Simulation summary

Q: What does Stillinger-Weber (force field) give for Cd4S3Se (P3m1)?
A: The lowest optical phonon frequency at Γ (imaginary shown as negative) is 58.46 cm^-1.

Q: What does DFT (r2SCAN) give for a nanosheet of WPI (isotropic in-plane strain of +1.5%)?
A: The lowest optical phonon frequency at Γ (imaginary shown as negative) is 75.02 cm^-1.

Task: estimate the rev-vdW-DF2 result for GaBN2 (P-6m2).
Answer: lowest optical phonon frequency at Γ (imaginary shown as negative) -216.1 cm^-1

Q: What does DFT (PBEsol) give for Al2PSb (R3m) (-1% biaxial strain in the (0001) plane)?
A: The lowest optical phonon frequency at Γ (imaginary shown as negative) is 68.17 cm^-1.

Task: estimate the DFT (PBEsol) result for KGaGeO4 (P63) (cell parameters taken from KGaSiO4).
Answer: lowest optical phonon frequency at Γ (imaginary shown as negative) -101.3 cm^-1, average high-frequency dielectric constant 2.952, long-wavelength refractive index n_∞ averaged over polarisation directions 1.718 and birefringence (n_e − n_o) -0.039

Task: estimate the SevenNet-l3i5 (machine-learned potential) result for MgCdZnO3 (Cm) (sheared by +3% between the [010] and [001] axes).
Answer: lowest optical phonon frequency at Γ (imaginary shown as negative) 88.16 cm^-1

Task: estimate the DFT (PBEsol) result for TiAl3-type NbGa3.
Answer: lowest optical phonon frequency at Γ (imaginary shown as negative) 89.05 cm^-1

Q: What does GFN1-xTB (tight binding) give for SiGe (P1) (at 5 GPa)?
A: The lowest optical phonon frequency at Γ (imaginary shown as negative) is 72.56 cm^-1.

Q: What does PBE+D3(BJ) give for LiAsO2 (P4mm)?
A: The lowest optical phonon frequency at Γ (imaginary shown as negative) is -102.9 cm^-1, the average high-frequency dielectric constant is 6.946 and the long-wavelength refractive index n_∞ averaged over polarisation directions is 2.635.

Q: What does MACE-MPA-0 (machine-learned potential) give for ScAlSi2O7 (C2)?
A: The lowest optical phonon frequency at Γ (imaginary shown as negative) is 104.5 cm^-1.

Q: What does MACE-MPA-0 (machine-learned potential) give for hexagonal-diamond Ge?
A: The lowest optical phonon frequency at Γ (imaginary shown as negative) is 75.73 cm^-1.

Q: What does EAM (force field) give for Co3Ni4Cu (P4mm)?
A: The lowest optical phonon frequency at Γ (imaginary shown as negative) is 79.14 cm^-1.

Task: estimate the revPBE result for InGaO3 (R3c) (biaxially strained by +1.6% in the (0001) plane).
Answer: lowest optical phonon frequency at Γ (imaginary shown as negative) 118.1 cm^-1

Task: estimate the PET-MAD-S 1.6 (machine-learned potential) result for Mg2CdZnSe4 (Pm) (uniaxial [100] strain of -2%).
Answer: lowest optical phonon frequency at Γ (imaginary shown as negative) 45.00 cm^-1

Q: What does DFT (PBEsol) give for HfZrO4 (P-4m2) (pressure: 4 GPa)?
A: The lowest optical phonon frequency at Γ (imaginary shown as negative) is 117.8 cm^-1.

Task: estimate the GFN1-xTB (tight binding) result for CuPt-ordered Ga2PAs (biaxially strained by +1.5% in the (0001) plane).
Answer: lowest optical phonon frequency at Γ (imaginary shown as negative) 59.18 cm^-1

Q: What does revPBE give for wurtzite CdTe (P63mc) (+1% biaxial strain in the (0001) plane)?
A: The lowest optical phonon frequency at Γ (imaginary shown as negative) is 29.75 cm^-1.

Q: What does PET-MAD-S 1.6 (machine-learned potential) give for HfVRe (Imma)?
A: The lowest optical phonon frequency at Γ (imaginary shown as negative) is 117.7 cm^-1.

Task: estimate the DFT (PBE) result for B1 ScN (biaxially strained by -3% in the (001) plane).
Answer: lowest optical phonon frequency at Γ (imaginary shown as negative) 204.7 cm^-1

Task: estimate the SevenNet-0 (machine-learned potential) result for Ba2ZrRuO6 (P4/mmm).
Answer: lowest optical phonon frequency at Γ (imaginary shown as negative) 74.67 cm^-1

Q: What does PET-MAD-S 1.6 (machine-learned potential) give for In6N5P (P3m1)?
A: The lowest optical phonon frequency at Γ (imaginary shown as negative) is 37.60 cm^-1.

Q: What does DFT (PBEsol) give for Al5GaN6 (P31m) (ε = -4.5% along [0001], all other strain components zero)?
A: The lowest optical phonon frequency at Γ (imaginary shown as negative) is 209.7 cm^-1, the average high-frequency dielectric constant is 4.653, the long-wavelength refractive index n_∞ averaged over polarisation directions is 2.157 and the birefringence (n_e − n_o) is 0.044.

Q: What does PET-OMAD-S (machine-learned potential) give for AlBN2 (P3m1)?
A: The lowest optical phonon frequency at Γ (imaginary shown as negative) is 157.1 cm^-1.

Task: estimate the DFT (PBE) result for LuYO3 (P3m1).
Answer: lowest optical phonon frequency at Γ (imaginary shown as negative) 117.1 cm^-1

Q: What does DFT (r2SCAN) give for MnP-type NiSi (Pnma) (at 20 GPa)?
A: The lowest optical phonon frequency at Γ (imaginary shown as negative) is 182.7 cm^-1.

Q: What does DFT-LDA give for Pb4SSe3 (Pmm2) (remark: doubtful)?
A: The lowest optical phonon frequency at Γ (imaginary shown as negative) is -30.87 cm^-1.

Task: estimate the r²SCAN+D3(BJ) result for MoSTe (R3m) (-0.8% biaxial strain in the (0001) plane).
Answer: lowest optical phonon frequency at Γ (imaginary shown as negative) 165.2 cm^-1

Task: estimate the DFT (PBEsol) result for α-GeTe ((11-20)-plane biaxial strain: +1.6%, cell clamped out of plane).
Answer: lowest optical phonon frequency at Γ (imaginary shown as negative) 78.40 cm^-1

Q: What does SevenNet-l3i5 (machine-learned potential) give for Sc2InAlN4 (Cmmm)?
A: The lowest optical phonon frequency at Γ (imaginary shown as negative) is 128.4 cm^-1.

Task: estimate the PET-OMat-S (machine-learned potential) result for Mn3RhN (Pm-3m) (pressure: 12 GPa).
Answer: lowest optical phonon frequency at Γ (imaginary shown as negative) 119.4 cm^-1

Task: estimate the DFT (PBE) result for Pb2SeTe (R-3m).
Answer: lowest optical phonon frequency at Γ (imaginary shown as negative) 21.01 cm^-1

Task: estimate the MACE-MPA-0 (machine-learned potential) result for Hf2ZrTaO8 (Pmm2).
Answer: lowest optical phonon frequency at Γ (imaginary shown as negative) -111.0 cm^-1